First-principles data

tetragonal Nb4Ni5Sn5 (I-4) / DFT-r2SCAN / calculated VBM–CBM gap 0.7 eV
tetragonal Nb2Rh9Pd (P4/mmm) / DFT-r2SCAN / reflectance dip wavelength 450 nm / reflectivity at the dip 65 %
orthorhombic K5O2Br (Cmcm) / r²SCAN+rVV10 / volume per atom 29 Å^3/atom
C12H8FeMoN2O4 (P21/m) / r²SCAN+rVV10 shifted to the HSE06 gap / refractive index nearly perpendicular to (100) at a wavelength of 589 nm 1.45 / real part of the refractive index for E ∥ b at 589 nm 2.03 / n (λ = 589 nm, E at 8° to c) 2.27
orthorhombic FePd6Al (Cmmm) / DFT-r2SCAN / stiffness coefficient c11 218 GPa / stiffness coefficient c12 158 GPa / stiffness coefficient c13 152 GPa / stiffness coefficient c22 230 GPa / stiffness coefficient c23 150 GPa / stiffness coefficient c33 212 GPa
rhombohedral Ba3P (R-3m) / r²SCAN+rVV10 / N_5d(EF) of Ba in states/(eV·Ba atom) 0.16 / N_3p(EF) of P in states/(eV·P atom) 0.017
TlAgPbF6 (P42nm) / DFT-HSE06 / calculated VBM–CBM gap 3.4 eV
monoclinic Na4ZnO3 (Cc) / DFT-r2SCAN / band gap Eg neglecting spin-orbit coupling (r2SCAN) 1.77 eV
tetragonal Y2NiRh4As3 (P-4m2) / DFT-r2SCAN / principal component of the electric field gradient at the yttrium site -1.95 ×10²¹ V/m² / EFG asymmetry (Y) 0.09 / principal component of the electric field gradient at the nickel site 0.26 ×10²¹ V/m² / EFG asymmetry (Ni) 0.00 / magnitude of e²qQ/h at the Ni site 1.00 MHz / highest ν_NQR(Ni) 0.500 MHz
tetragonal Rb2BaSnSe4 (I-42m) / r²SCAN+rVV10 / Rb 4p orbital occupancy per atom 6.0 / Rb 4p-band center vs. VBM (occupied states) -10.11 eV / Ba 5p orbital occupancy per atom 6.0 / Ba 5p-band center vs. VBM (occupied states) -12.40 eV / Sn 5s orbital occupancy per atom 1.3 / Sn 5s-band center vs. VBM (occupied states) -7.11 eV
tetragonal NbV2Au2 (I4/mmm) / DFT-r2SCAN / magnitude of e²qQ/h at the V site 0.700 MHz / highest ν_NQR(V) 0.148 MHz
rhombohedral Eu2NH (R-3m) / DFT-r2SCAN / CIELAB lightness 45 / CIELAB a* -3 / CIE 1976 b* coordinate -13 / chroma C* 13
monoclinic Ba5SiO4Cl6 (C2/c) / DFT-r2SCAN / nearest-neighbour bond length d(Si–O) 1.63 Å / nearest-neighbour bond length d(Ba–O) 2.59 Å / nearest-neighbour bond length d(Ba–Cl) 3.03 Å
monoclinic LiNpBr5 (C2/c) / r²SCAN+U / net magnetic moment μ 0.0 μB/atom
rhombohedral LiSnF3 (R3m) / r²SCAN shifted to the HSE06 gap / refractive index n (λ → ∞) 1.73 / high-frequency relative permittivity 2.99 / refractive index at a wavelength of 589 nm 1.77 / static electronic birefringence 0.038 / birefringence (λ = 589 nm) 0.048 / Abbe number 27
monoclinic ZnGa6Sn2 (C2/m) / DFT-r2SCAN / N(EF) with SOC 0.40 per eV per atom
tetragonal Ti2VRh9 (P4/mmm) / DFT-r2SCAN / unscreened Drude ħω_p 5.62 eV / lowest principal unscreened plasma frequency 5.34 eV / lowest bulk plasmon energy 9.51 eV / localized surface plasmon resonance quality factor −ε1/ε2 at 633 nm 0.01 / fraction of incident sunlight absorbed by an opaque specimen 31 % / VLT (10 nm film) 7 %
Rb2KInBr6 (P21/c) / r²SCAN+rVV10 / Rb 4p orbital occupancy per atom 6.0 / Rb 4p-band center vs. VBM (occupied states) -8.84 eV / K 3p orbital occupancy per atom 6.0 / K 3p-band center vs. VBM (occupied states) -11.68 eV / In 5s orbital occupancy per atom 0.9 / In 5s-band center vs. VBM (occupied states) -5.22 eV
monoclinic Nb2MoSe6 (C2/m) / r²SCAN+rVV10 / optical dielectric constant (real part, 633 nm) 11 / Im(ε) at 633 nm 12
triclinic Mn2FeMoO6 (P1) / r²SCAN+U / stiffness coefficient c24 7.9 GPa / stiffness coefficient c25 -8.5 GPa / stiffness coefficient c26 -10.2 GPa / stiffness coefficient c34 -0.6 GPa / stiffness coefficient c35 -15.0 GPa / stiffness coefficient c36 -9.3 GPa
rhombohedral PaOSCl (R3m) / r²SCAN+rVV10 / mh (∥ ab) 3.7 mₑ / m*h,∥c 2.4 mₑ
monoclinic Cu2Au7Ga2 (C2/m) / DFT-r2SCAN / ρ × λ (worst axis) 13.0 ×10⁻¹⁶ Ω m²
trigonal Hf2Cu4ZnAl (P-3m1) / DFT-r2SCAN / spectral reflectance R(λ) at 450 nm 49 % / spectral reflectance R(λ) at 550 nm 48 % / spectral reflectance R(λ) at 633 nm 46 % / spectral reflectance R(λ) at 650 nm 46 %
AgSbTeSe (Cm) / r²SCAN+rVV10 / volume per atom 27 Å^3/atom
cubic NaTaF6 (sodium hexafluorotantalate) (Fm-3m) / DFT-r2SCAN / E_coh (SOC) 5.20 eV per atom
ZnCm6Si2S14 (P3) / r²SCAN shifted to the HSE06 gap / energy at which direct absorption first reaches 1 per micrometre 3.13 eV / calculated excess of the optical onset over the energy gap 0.16 eV / energy at which direct absorption first reaches 10 per micrometre 3.46 eV / α_dir(589 nm) 0.00 per μm / ideal solar cell efficiency for a 0.5 μm thick absorber with direct absorption only 3.2 %
tetragonal Sc3HfCu2 (P4mm) / DFT-r2SCAN / number of interstitial electrons per formula unit 0.26
RbK3U2Te6 (C2/m) / r²SCAN+rVV10 / site-projected magnetic moment of U 2.25 Bohr magnetons
rhombohedral Cs2PbTa6Cl18 (R-3) / DFT-r2SCAN / electron effective mass for density of states calculations 13 mₑ / electron effective density of states (Nc) at 300 K 1.2e+21 cm^-3 / ΔE to next CB 0.00 eV / hole eff. mass 9.5 mₑ / density of states effective mass of holes 5.4 mₑ / valence band effective density of states Nv at 300 K 3.1e+20 cm^-3
tetragonal ordered Ba0.1Sr0.4Ca0.5 (P4/mmm) / DFT-r2SCAN / ρ 2.26 g/cm^3
monoclinic Rb3Cd2SbO6 (C2/m) / DFT-r2SCAN / electron effective mass for density of states calculations 0.32 mₑ / electron effective density of states (Nc) at 300 K 4.6e+18 cm^-3 / ΔE to next CB 2.89 eV / hole eff. mass 3.9 mₑ / density of states effective mass of holes 7.5 mₑ / valence band effective density of states Nv at 300 K 5.1e+20 cm^-3
SrLa2Ga6 (P6/mmm) / DFT-r2SCAN / La 5d orbital occupancy per atom 2.0 / centroid of the occupied La 5d PDOS (EF = 0) -1.74 eV / La 4f orbital occupancy per atom 0.1 / centroid of the occupied La 4f PDOS (EF = 0) -1.45 eV / Ga 4s orbital occupancy per atom 1.0 / centroid of the occupied Ga 4s PDOS (EF = 0) -6.60 eV